First-principles data

Q: What does HSE give for a neutral vacant gallium site (Va_{Ga}) (site 3 of 3) in Ca2ZnGa4Al3 [P-4m2] (30-atom cell, from the pure elements) (remark: doubtful: it includes the strain energy of another functional's geometry)?
A: The formation energy is 1.38 eV.

Q: What does r²SCAN give for a sheet of Hf3Zr2S8Te2?
A: The lattice constant a is 3.734 Å, the lattice constant b is 16.21 Å and the height between the outermost atoms is 4.047 Å.

Task: estimate the r²SCAN+SOC result for the (0001) surface plane of TiTa6Nb2 [P-3m1] (17.0 Å film).
Answer: work function 3.84 eV

Task: estimate the GGA-PBEsol result for a substitutional indium impurity at the gold site (In_{Au}) in Pt9AuCu2 [P4/mmm] (1 in 4).
Answer: density of states within about 0.4 eV of the Fermi level 0.861 states/eV per atom